DFT results

We ran PET-OMat-S (machine-learned potential) on Os in P63/mmc (uniaxial [11-20] strain of -2%) and found that its softest optical mode frequency at q = 0 (negative if unstable) is 158.3 cm⁻¹. When InAl2P3 in I-4m2 is calculated with DFT-LDA, the softest optical mode frequency at q = 0 (negative if unstable) is 86.17 cm⁻¹ and the mean high-frequency relative permittivity is 9.104. We ran MACE-MPA-0+D3(BJ) (machine-learned potential) on rutile SnO2 (under +2.25% shear between [100] and [001]) and found that its softest optical mode frequency at q = 0 (negative if unstable) is 98.96 cm⁻¹. We ran GFN1-xTB (tight binding) on ordered Al0.25Ga0.75P in P-43m (ε_biax = +3% in the (001) plane, all other strains zero) and found that its softest optical mode frequency at q = 0 (negative if unstable) is 92.97 cm⁻¹. We ran GFN1-xTB (tight binding) on wurtzite InAs in P63mc and found that its softest optical mode frequency at q = 0 (negative if unstable) is 15.18 cm⁻¹. When Pb2ZrGeO6 in Amm2 ((100) biaxial strain, ε = -3.6%) is calculated with DFT (r2SCAN), the softest optical mode frequency at q = 0 (negative if unstable) is 31.61 cm⁻¹, the mean high-frequency relative permittivity is 5.462 and the direction-averaged n(0) is 2.337. We ran MACE-MPA-0 (machine-learned potential) on PtPdCo2Si4 in Pm and found that its softest optical mode frequency at q = 0 (negative if unstable) is 83.78 cm⁻¹. We ran MACE-MPA-0 (machine-learned potential) on ordered Cd0.5Zn0.5Si0.5Ge0.5O3 in R3 and found that its softest optical mode frequency at q = 0 (negative if unstable) is 86.58 cm⁻¹. When C15 ScAl2 in Fd-3m is calculated with PET-OMat-S (machine-learned potential), the softest optical mode frequency at q = 0 (negative if unstable) is 164.6 cm⁻¹. When AgCuO in Cmme is calculated with DFT-LDA (remark: doubtful: it relaxed to a cell whose proportions differ from the given one's by over 8%), the softest optical mode frequency at q = 0 (negative if unstable) is 18.63 cm⁻¹. When wurtzite BeO in P63mc ((0001) biaxial strain, ε = +1%) is calculated with DFT (PBEsol), the softest optical mode frequency at q = 0 (negative if unstable) is 326.0 cm⁻¹ and the mean high-frequency relative permittivity is 3.127. Experimentally, unstrained BeO (alpha, P63mc) has an electronic permittivity of 3 (300 K, approximate). We ran PET-OMat-S (machine-learned potential) on TiAl in P-6m2 and found that its softest optical mode frequency at q = 0 (negative if unstable) is 195.1 cm⁻¹. We ran PET-OMAD-S (machine-learned potential) on CuAu-I ordered InGaAs2 in P-4m2 and found that its softest optical mode frequency at q = 0 (negative if unstable) is 53.43 cm⁻¹. When Al2PAs in R-3m is calculated with DFT (PBEsol), the softest optical mode frequency at q = 0 (negative if unstable) is 138.6 cm⁻¹. When ordered ZnS0.6Se0.2Te0.2 in R3m is calculated with Stillinger-Weber (force field), the softest optical mode frequency at q = 0 (negative if unstable) is 44.29 cm⁻¹. We ran PET-OMat-S (machine-learned potential) on ScMnCo in Imma (remark: not the ground state) and found that its softest optical mode frequency at q = 0 (negative if unstable) is 130.3 cm⁻¹. We ran MACE-MPA-0 (machine-learned potential) on LiAg2Ge in Fm-3m (using the LiAg2In cell parameters) and found that its softest optical mode frequency at q = 0 (negative if unstable) is 63.90 cm⁻¹. When ordered Sn0.5Ge0.25Si0.25O2 in Cmmm is calculated with rigid-ion Morse (force field), the softest optical mode frequency at q = 0 (negative if unstable) is 54.23 cm⁻¹. When NaMgHBr2 in P2/m is calculated with DFT (PBEsol), the softest optical mode frequency at q = 0 (negative if unstable) is 57.71 cm⁻¹. When cubic Li3Bi ((001) biaxial strain, ε = +1.2%) is calculated with CHGNet 0.3.0 (machine-learned potential), the softest optical mode frequency at q = 0 (negative if unstable) is 82.52 cm⁻¹. When rock-salt ZrN in Fm-3m (ε_biax = +3% in the (001) plane, all other strains zero) is calculated with MACE-MPA-0 (machine-learned potential), the softest optical mode frequency at q = 0 (negative if unstable) is 351.2 cm⁻¹. We ran MACE-MPA-0 (machine-learned potential) on TiWAl2 in Pmmm and found that its softest optical mode frequency at q = 0 (negative if unstable) is 71.50 cm⁻¹. We ran PET-OMat-S (machine-learned potential) on Al3NP2 in P3m1 and found that its softest optical mode frequency at q = 0 (negative if unstable) is 90.24 cm⁻¹. We ran MACE-MPA-0 (machine-learned potential) on Y2RhZn in P4/mmm ((001) biaxial strain, ε = +1.5%) and found that its softest optical mode frequency at q = 0 (negative if unstable) is 74.99 cm⁻¹. We ran DFT (r2SCAN) on CsGeI3 in R3m and found that its softest optical mode frequency at q = 0 (negative if unstable) is 18.63 cm⁻¹. When ordered MgGe0.5Sn0.5O3 in R3 is calculated with rigid-ion Morse (force field), the softest optical mode frequency at q = 0 (negative if unstable) is 179.6 cm⁻¹. We ran DFT (PBE) on ordered Ba0.5Sr0.5Cl2 in P4/mmm and found that its softest optical mode frequency at q = 0 (negative if unstable) is 66.78 cm⁻¹, its mean high-frequency relative permittivity is 2.885, its direction-averaged n(0) is 1.698 and its n_e − n_o is 0.006. We ran PBE+D3(BJ) on black As (at 1 GPa) and found that its softest optical mode frequency at q = 0 (negative if unstable) is -32.65 cm⁻¹. When Ta3V3C2N in P3 is calculated with SevenNet-l3i5 (machine-learned potential), the softest optical mode frequency at q = 0 (negative if unstable) is 105.2 cm⁻¹. When GaAl2B3As6 in P3m1 is calculated with MACE-MPA-0 (machine-learned potential), the softest optical mode frequency at q = 0 (negative if unstable) is 41.46 cm⁻¹. When a sheet of ZnI2 is calculated with PET-OMat-S (machine-learned potential), the softest optical mode frequency at q = 0 (negative if unstable) is 43.21 cm⁻¹. We ran MACE-MPA-0 (machine-learned potential) on InAlO3 in Pm-3m (using the LaAlO3 cell parameters) and found that its softest optical mode frequency at q = 0 (negative if unstable) is -168.3 cm⁻¹.